* hexagonal Mo3ReS4Se4 [P-6m2, hexagonal]: LDA total magnetic moment per atom 0.02 Bohr magnetons per atom
* MgCuW2O8 [P2]: PBEsol total magnetic moment per atom 0.08 Bohr magnetons per atom
* orthorhombic Ag2FeGaF7 [Imma, orthorhombic]: PBE+U total magnetic moment per atom 0.00 Bohr magnetons per atom
* cubic MnAl [Pm-3m, cubic]: PBEsol+U total magnetic moment per atom 0.92 Bohr magnetons per atom
* calcite-type FeCO3, biaxially strained by +1.6% in the (0001) plane: LDA total magnetic moment per atom 0.80 Bohr magnetons per atom
* cubic LaFeO3 [Pm-3m, cubic]: RPBE total magnetic moment per atom 0.54 Bohr magnetons per atom; vs observed: LaFeO3 (orthorhombic perovskite, Pnma): saturation moment per atom = 0.0088 μB (single crystal, in a saturating field, weak ferromagnetic moment of canted antiferromagnet, bulk)
* orthorhombic CrNbS4 [Cmmm, orthorhombic]: r²SCAN total magnetic moment per atom 0.46 Bohr magnetons per atom
* orthorhombic MnTiO2Br2 [Pmm2, orthorhombic]: LDA total magnetic moment per atom 0.83 Bohr magnetons per atom
* orthorhombic CrTaO4 [Cmmm, orthorhombic], biaxially strained by -3% in the (001) plane: r²SCAN total magnetic moment per atom 0.50 Bohr magnetons per atom
* NiVAs2 [Pmn21]: LDA (VWN) total magnetic moment per atom 0.00 Bohr magnetons per atom
* orthorhombic TiVO4 [Pmn21, orthorhombic]: SCAN total magnetic moment per atom 0.17 Bohr magnetons per atom
* PdNi [R-3m]: PBEsol total magnetic moment per atom 0.51 Bohr magnetons per atom